The reaction Si-H* + Hf(MeCp)2Me(OMe) → Si-Hf(MeCp)2(OMe)* + CH4 (ligand exchange on a hydrogen-ended surface) on H-terminated Si(100)-(2×1) with one H per dimer atom (cell cross-section 1.18 nm² parallel to the surface) was studied in ωB97M-V//r2SCAN+rVV10 (remark: not checked against measurements), where its Ea from the adsorbed state equals 1.64 eV, its ETS − E(separated reactants) equals 0.83 eV and its reverse activation energy from the adsorbed products equals 1.64 eV.
The etch step (*O)2SiF2 + HF(g) → (*O)SiF3 + *OH (HF breaking the Si-O back bond; once the site has reacted with 1 HF) on amorphous SiO2 surface with an OH density of 4.1 nm⁻² (Si site, starting bonds (Å): F 1.57, F 1.58, O 1.59, O 1.61, cell 1.45 nm²) was studied in RPBE//r2SCAN+rVV10 (remark: r2SCAN+rVV10 missed its lab check on barriers; one patch of a glass that a learned potential made; one site of one small amorphous model; the surface is metastable, as it has a lower form), where its Ea from the adsorbed state equals 1.41 eV, its ETS − E_separated reactants equals 1.13 eV and its activation energy of the reverse reaction equals 1.62 eV.